DFT results

Nb2O5 (Cmmm), +2% strain along the [001] axis, no transverse cell relaxation by DFT-PBE → hole effective mass (harmonic mean over directions) 2.203 m₀
ScAlO3 (P63/mmc) by DFT-PBEsol → hole effective mass (harmonic mean over directions) 1.086 m₀, Hill shear modulus 104.7 GPa, E_Hill 268.6 GPa, stiffness matrix element C11 328.2 GPa, stiffness matrix element C12 149.7 GPa [observed: ScAlO3 (perovskite, Pnma): shear modulus = 140 GPa (isotropic aggregate value)]
GeC3O8 (C2) by DFT-PBEsol → hole effective mass (harmonic mean over directions) 2.056 m₀
HfLu4O4Se4 (C2/m) by DFT-PBE → hole effective mass (harmonic mean over directions) 0.444 m₀